Compound & Space group & Case & Theory & Remark & Minimum distance between any two atoms [angstrom] \\
\hline
NaCl-type sodium hydride & - & (0 0 1) surface, 7.2 Å film & r²SCAN & doubtful & 2.372 \\
monoclinic AuCu$_3$Sn$_4$ & C2/m, monoclinic & - & GGA-PBEsol & - & 2.493 \\
monoclinic Al$_4$SiO$_8$ & C2/m, monoclinic & - & GGA-PBE & - & 1.745 \\
monoclinic PtNi$_2$ & P2$_1$/m, monoclinic & - & GGA-PBE & - & 2.512 \\
monoclinic lanthanum yttrium oxide & C2/m, monoclinic & - & LDA & - & 2.197 \\
monoclinic TiSiGe & P2/c, monoclinic & - & GGA-PBEsol & - & 2.496 \\
monoclinic Ru$_2$Rh & C2/c, monoclinic & - & LDA & - & 2.613 \\
AlTaO4 & C2/m & - & GGA-PBEsol & - & 1.809 \\